compound, system, functional, remark, result
interstitial H near the interface of SiO2 on Si(110), "4.4 Å into the amorphous SiO2 from interface 1, bonded to 1 O at charge +1, bonded to 1 Si at charge -1, Fermi level at the VBM of Si, against H2 molecules", HISS, one site in one model; not checked against measurements, formation energy (charge 0) 2.31 eV
vacant O site in amorphous In–Y oxide (In:Y = 5:1), "average over sites, Fermi energy at the conduction band bottom, with respect to ½O₂", DD-PBE0, "a learned potential made the glass; not checked against measurements; some of its traps are shallow in r2SCAN, and may ionise in a larger cell; at some sites another trap is over 1 eV lower", formation energy (charge 0) 3.62 eV
"CH₂CH(ads) on HfSi(210) (Si-term., b < c < a)", -, optB88-vdW//rev-vdW-DF2, the same calculation in rev-vdW-DF2 missed its lab check, formation energy (against CH4(g) and H2(g)) 1.62 eV
interstitial O in the near-interface region of the Al₂SiO₅/GaN(0001) system, "0.0 Å into the amorphous Al2SiO5 from interface 2, the N face, (000-1), of GaN against Al2SiO5, bonded to 1 Al + 3 Ga at charge +2, bonded to 1 Ga + 2 Si at charge -2, Fermi level at the VBM of GaN, against O2 molecules", HSE06, one site in one model; its depth differs with its charge; not checked against measurements, formation energy (charge +1) -0.43 eV
S on O's site near the interface of amorphous HfO2 on monolayer MoS2, "5.5 Å into the amorphous HfO2 from interface 2, at a site bonded to 3 Hf, Fermi level at the VBM of monolayer MoS2, against orthorhombic S8 and O2 molecules", r2SCAN+rVV10, one site in one model; not converged with the cell's size; its depth differs with its charge; not checked against measurements, formation energy (charge +4) 0.34 eV; formation energy (charge +2) 1.92 eV
"one incorporated water molecule, molecular or as an OH pair, in amorphous In-Zn-O with atomic ratio In:Zn = 2:1", "at a site beside a void where it rests at charge 0 as two hydroxyls, with O bonded to In at 2.26 Å, In at 2.27 Å, In at 2.31 Å, and O bonded to Zn at 1.99 Å, In at 2.18 Å, Zn at 2.25 Å, Fermi level at the conduction band minimum, against water vapour", HISS, "a learned potential made the glass; not checked against measurements, and a related check on crystals missed; without dispersion; one site in one model", formation energy (charge 0) -1.83 eV
CH₃O adsorbed on Mo(321) with a precoverage of 3.6 N(CH₃)₂ nm⁻², surface cell area 1.11 nm², optB88-vdW//rev-vdW-DF2, the same calculation in rev-vdW-DF2 missed its lab check on clean surfaces, "formation energy (against CH4(g), H2O(g) and H2(g)) -0.29 eV; change in adsorption energy from the clean surface (positive if weaker) 0.63 eV"
interstitial H in the Al₂O₃/Si(001) interface region, "0.8 Å into the Si from interface 1, the upper (001) face of Si against Al2O3, bonded to 1 O at charge +1, bonded to 1 Si at charge -1, Fermi level at the VBM of Si, against H2 molecules", r2SCAN, one site in one model; its rebonding leaves an atom further out short of a bond; not checked against measurements, formation energy (charge -1) 1.93 eV
Rh(100) with adsorbed CCCHC(C)O, -, optB88-vdW//rev-vdW-DF2, the same calculation in rev-vdW-DF2 missed its lab check, "formation energy (against CH4(g), H2O(g) and H2(g)) 6.38 eV"
Ge vacancy near the interface of pseudomorphic Ge on Si(001), "in Ge, 3.6 Å from interface 1, site coordinated by 4 Ge, E_F at the Ge VBM, chemical potential referenced to Ge", HSE06, one site in one model; not checked against measurements, formation energy (charge 0) 1.78 eV; formation energy (charge -1) 1.85 eV; formation energy (charge -2) 2.12 eV
interstitial C near the SiO₂ interfaces with the +c and −c polar faces of 4H-SiC (interface model 3), "1.3 Å into the amorphous SiO2 from interface 1, the Si face, (0001), of 4H-SiC against SiO2, bonded to 1 O + 1 Si at charge +2, bonded to 1 O + 2 Si at charge -2, Fermi level at the VBM of 4H-SiC, against graphite", HSE06, one site in one model; includes a wider rearrangement of the stack; not checked against measurements, formation energy (charge +2) 3.33 eV; formation energy (charge +1) 3.21 eV; formation energy (charge 0) 3.57 eV; formation energy (charge -1) 6.55 eV; formation energy (charge -2) 9.96 eV
oxygen at an interstitial site near the junction of orthorhombic-phase Hf₀.₅Zr₀.₅O₂(100) and amorphous Al₂O₃, "4.7 Å into the orthorhombic Hf0.5Zr0.5O2 from interface 2, bonded to 1 Hf + 2 Zr at charge 0, bonded to 2 Hf + 2 Zr at charge -2, Fermi level at the VBM of orthorhombic Hf0.5Zr0.5O2, against O2 molecules", r2SCAN, one site in one model; the defect moves or rebonds away from this site; its depth differs with its charge; not checked against measurements, formation energy (charge -1) 3.30 eV; formation energy (charge -2) 4.42 eV
N substituting for O near the a-Al₂O₃/a-In₃GaZn₂O₈ interface, "6.9 Å into the amorphous In3GaZn2O8 from interface 1, at a site bonded to 1 Ga + 1 In + 2 Zn, Fermi level at the VBM of amorphous In3GaZn2O8, against N2 molecules and O2 molecules", HSE06, one site in one model; not checked against measurements, formation energy (charge 0) 4.72 eV; formation energy (charge -1) 5.74 eV
Ir(100) with adsorbed CHC(O)CC(O)O, -, optB88-vdW//rev-vdW-DF2, the same calculation in rev-vdW-DF2 missed its lab check, "formation energy (against CH4(g), H2O(g) and H2(g)) 4.70 eV"
C₂H₅ on I-precovered Ru(0001) (4.9 I/nm²), surface cell area 1.02 nm², optB88-vdW//rev-vdW-DF2, the same calculation in rev-vdW-DF2 missed its lab check on clean surfaces, formation energy (against CH4(g) and H2(g)) 1.40 eV; change in adsorption energy from the clean surface (positive if weaker) 0.57 eV
"fluorine interstitial defect in a-Ga-Zn-O, Ga/Zn = 1/1", "site where it relaxes to a fluoride ion in the -1 charge state, d(F–Zn) = 2.07, 2.11, 2.27 Å, E_F = E_C, μ_F = ½E(F₂)", HSE06 (relaxed in HSE06), a learned potential made the glass; not checked against measurements; one site in one model, formation energy (charge -1) -3.54 eV